Calculated properties

RPBE predicts that a lattice vacancy in wolfram (space group Im-3m, No. 229) (in a larger cell of 250 sites) (remark: the same calculation in r2SCAN missed its lab check on diffusion in compounds, but not in pure metals) has a defect formation energy, ΔE_f of 3.19 eV.
optB88-vdW//rev-vdW-DF2 predicts that MoO2(HBr)(NH2) on Mo/N-terminated β-Mo2N(001) (remark: the same calculation in rev-vdW-DF2 missed its lab check; some starts fell apart, so it may be short-lived) has a formation energy E_f with respect to solid molybdenum and gaseous HBr, NH3, H2O and H2 of -3.89 eV.
optB88-vdW//rev-vdW-DF2 predicts that AlH(Me-amd) adsorbed on Al-terminated RuAl(100) (Me-amd: N,N'-dimethylacetamidinate) (remark: the same calculation in rev-vdW-DF2 missed its lab check; some starts fell apart, so it may be short-lived) has an E_form using solid Al and CH4, NH3 and H2 gases as references of 2.11 eV.
optB88-vdW//rev-vdW-DF2 gives NH2/Al3Ti(110) (Al-terminated) (remark: the same calculation in rev-vdW-DF2 missed its lab check) a formation energy referenced to gas-phase NH3 and H2 of -1.12 eV.
optB88-vdW//rev-vdW-DF2 gives the cyclic adsorbate cyclo[CCCHCHCH] on a Mo(111) slab (remark: the same calculation in rev-vdW-DF2 missed its lab check) a formation energy referenced to gas-phase CH4 and H2 of 4.12 eV.
RPBE predicts that Ru_ad on hcp Ru(11-21) (in a larger cell of 140 sites, ideal cut) (remark: not checked against measurements; this ideal face wouldn't be stable in equilibrium) has a formation energy, with the bulk as the reference state of 0.11 eV.
HSE06 gives a single H substituting for one O in amorphous In–Zn oxide of composition In:Zn = 1:1 (mean over 4 sites with 1 In + 3 Zn around the site, Fermi level at the conduction band minimum, against ½O2 and ½H2) (remark: a learned potential made the glass; not checked against measurements; some of its traps are shallow in r2SCAN, and may ionise in a larger cell) a ΔE_f (charge -1) of 4.62 eV.
HSE06 predicts that F interstitial in 5:1:6 (In:Ga:Zn) amorphous In-Ga-Zn oxide (at a site where it rests at charge -1 as a fluoride ion, with F bonded to Zn at 1.95 Å, Zn at 2.05 Å, Zn at 2.12 Å, Fermi level at the conduction band minimum, against ½F2) (remark: a learned potential made the glass; not checked against measurements; one site in one model) has a ΔE_f (charge -1) of -3.15 eV.
HSE06 (relaxed in HSE06) predicts that F on O's site in amorphous In-Ga oxide (In:Ga = 1:2) (at an O site originally bonded to Ga at 1.81 Å, Ga at 1.86 Å, In at 2.06 Å, Fermi level at the conduction band minimum, against ½F2 and ½O2) (remark: a learned potential made the glass; not checked against measurements; one site in one model; the ion has left its site, so it's more like an interstitial near a neutral vacancy) has a ΔE_f (charge -1) of 0.50 eV.
HSE06 gives a substitutional chlorine impurity (Cl_O) in low-density (4.75 g cm⁻³) amorphous InGaZnO4 (at an O site originally bonded to Ga at 1.82 Å, In at 2.06 Å, In at 2.11 Å, Fermi level at the conduction band minimum, against ½Cl2 and ½O2) (remark: a learned potential made the glass; not checked against measurements; one site in one model; the ion has left its site, so it's more like an interstitial near a neutral vacancy) a ΔE_f (charge -1) of 2.08 eV.
HISS predicts that interstitial F in amorphous In-Ga-Zn oxide (In:Ga:Zn = 1:3:2) (at a site where it rests at charge -1 as a fluoride ion, with F bonded to In at 2.24 Å, Ga at 2.26 Å, Fermi level at the conduction band minimum, against ½F2) (remark: a learned potential made the glass; not checked against measurements; one site in one model) has a ΔE_f (charge -1) of -4.02 eV.
HSE06 (relaxed in HSE06) gives a V_O+2H complex in a-InGaZnO (In:Ga:Zn = 1:1:2) (mean over sites, Fermi level at the conduction band minimum, against ½O2 and ½H2) (remark: a learned potential made the glass; not checked against measurements) a ΔE_f (charge +2) of 2.88 eV and a ΔE_f (charge 0) of 3.54 eV.
rev-vdW-DF2 predicts that NbH/NbSi2(10-12) (Si-terminated) (remark: this method missed its lab check; the surface itself rearranges) has a reaction energy for formation from Nb(s) and H2(g) of -0.07 eV.
RPBE//rev-vdW-DF2 gives CCHCO* on Co(0001) (remark: the same calculation in rev-vdW-DF2 missed its lab check) an E_f [CH4(g)/H2O(g)/H2(g) reference] of 5.56 eV.
rev-vdW-DF2 predicts that OH adsorbed on Al-terminated γ-TiAl(110) (remark: this method missed its lab check) has a formation energy referenced to gas-phase H2O and H2 of -1.27 eV.
RPBE//rev-vdW-DF2 gives OH on Al/Ni-terminated NiAl(110) with 10.7 preadsorbed O atoms/nm² (0.94 nm² cell) (remark: the same calculation in rev-vdW-DF2 missed its lab check on clean surfaces; the surface itself rearranges; an adsorbed state may be short-lived) a formation energy referenced to gas-phase H2O and H2 of -0.65 eV and a shift in adsorption energy vs. the clean surface (positive if weaker) of -0.39 eV.
optB88-vdW//rev-vdW-DF2 gives Al(CH3)Cl* on Rh(111) (remark: the same calculation in rev-vdW-DF2 missed its lab check; some starts fell apart, so it may be short-lived) an E_form using solid Al and CH4, HCl and H2 gases as references of -2.66 eV.
rev-vdW-DF2 predicts that C2* on Cu(111) (remark: this method missed its lab check) has a formation energy referenced to gas-phase CH4 and H2 of 4.64 eV.
optB86b-vdW on r²SCAN geometries gives a neutral vacant Mo site in molybdenum hemicarbide (space group Pbcn, No. 60) (rich limits set by the pure elements or spontaneous vacancies, ignoring other compounds) (remark: not checked against measurements) a defect formation energy (Mo-rich) of 2.77 eV and a defect formation energy (C-rich) of 2.49 eV.
optB88-vdW//rev-vdW-DF2 predicts that SiH3(ads) on Si-terminated t-MoSi2(112) (O precoverage = 12.1 nm⁻²) (1.24 nm² cell) (remark: the same calculation in rev-vdW-DF2 missed its lab check on clean surfaces; the surface itself rearranges; the layer has a lower arrangement that the search missed; may include a further rebuilding of the surface) has a formation energy referenced to gas-phase SiH4 and H2 of -0.03 eV and a shift in adsorption energy vs. the clean surface (positive if weaker) of 0.77 eV.
HISS predicts that a Mo vacancy near the interface of h-BN on monolayer MoS2 (3.1 Å into the monolayer MoS2 from interface 2, at a site bonded to 6 S, Fermi level at the VBM of monolayer MoS2, against bcc Mo) (remark: one site in one model; the carrier is trapped on other atoms nearby; not converged with the cell's size; a hybrid's energy for a metal is a doubtful reference; not checked against measurements) has a ΔE_f, charge state +1 of 7.80 eV and a ΔE_f, charge state -3 of 13.07 eV.
HSE06 gives missing O atom near the interface of amorphous HfO2 with amorphous Al2O3 (1.9 Å into the amorphous Al2O3 from interface 2, at a site bonded to 3 Al + 1 Hf, Fermi level at the VBM of amorphous HfO2, against O2 molecules) (remark: one site in one model; not converged with the cell's size; not checked against measurements) a ΔE_f, charge state +1 of 3.02 eV.
rev-vdW-DF2 gives CH3CH2CHC adsorbed on Ni/Si-terminated NiSi(010) (axes b < a < c) (remark: this method missed its lab check) a formation energy referenced to gas-phase CH4 and H2 of 2.76 eV.
r²SCAN+rVV10//rev-vdW-DF2 gives B2* on Al/Co-terminated CoAl(110) (remark: the same calculation in rev-vdW-DF2 missed its lab check; the surface itself rearranges; the slab's lower magnetic state isn't used) a formation energy referenced to gas-phase BH3 and H2 of -1.03 eV.
optB88-vdW//rev-vdW-DF2 predicts that adsorbed W(CO)3 on Si-terminated tetragonal WSi2(112) (remark: the same calculation in rev-vdW-DF2 missed its lab check) has an E_form using solid W and CH4, H2O and H2 gases as references of 3.76 eV.
rev-vdW-DF2 gives TiCpNCl3 adsorbed on N/Ti-terminated TiN(100) (remark: this method missed its lab check) a formation energy E_f with respect to solid titanium and gaseous CH4, HCl, NH3 and H2 of -1.32 eV.
optB88-vdW//rev-vdW-DF2 gives Co(CO)3* on CoSi2(111) (Si-terminated) with 2.7 Co per nm² pre-adsorbed (1.12 nm² cell) (remark: the same calculation in rev-vdW-DF2 missed its lab check on clean surfaces) an E_form using solid Co and CH4, H2O and H2 gases as references of 2.90 eV.
DD-PBE0 predicts that the F_O defect in amorphous Ga2O3 (at an O site originally bonded to Ga at 1.83 Å, Ga at 1.91 Å, Ga at 1.92 Å, Fermi level at the conduction band minimum, against ½F2 and ½O2) (remark: a learned potential made the glass; not checked against measurements; one site in one model) has a ΔE_f (charge +1) of 1.31 eV.
rev-vdW-DF2 gives Cu(acac) adsorbed on Al-terminated θ-CuAl2(001) precovered with 10.9 O per nm² (1.83 nm² cell, acac: acetylacetonate) (remark: this method missed its lab check on clean surfaces; the surface itself rearranges; a bond is so stretched that an adsorbate may be little more than its pieces; the layer rearranges into a higher form than its reference, and a lower one may exist; an adsorbed state may be short-lived; the layer has a lower arrangement that the search missed) an E_form using solid Cu and CH4, H2O and H2 gases as references of 3.41 eV.
optB88-vdW//rev-vdW-DF2 gives CH3CHC on the Ru/Si-terminated CsCl-type RuSi(110) surface (remark: the same calculation in rev-vdW-DF2 missed its lab check) a formation energy referenced to gas-phase CH4 and H2 of 2.67 eV.
RPBE//rev-vdW-DF2 gives Ir(CO)* on Ir(211) (remark: the same calculation in rev-vdW-DF2 missed its lab check) an E_form using solid Ir and CH4, H2O and H2 gases as references of 1.05 eV.
rev-vdW-DF2 gives CCC adsorbed at the (011) face of PtSi with Si termination (axis convention b < a < c) (remark: this method missed its lab check; the surface itself rearranges) a formation energy referenced to gas-phase CH4 and H2 of 6.60 eV.